a V_O–H complex near the m-HfO2(001)/a-SiO2 interface (defect depth 0.8 Å from interface 2, host m-HfO2) was studied in TASK (remark: one site in one model; a metastable level in HSE06; the passivant doesn't stay bonded at the defect; includes a wider rearrangement of the stack; its depth differs with its charge; the same calculation in HSE06 missed its lab check), where its ε(+3/+2) − E_VBM (monoclinic HfO2) equals 3.28 eV.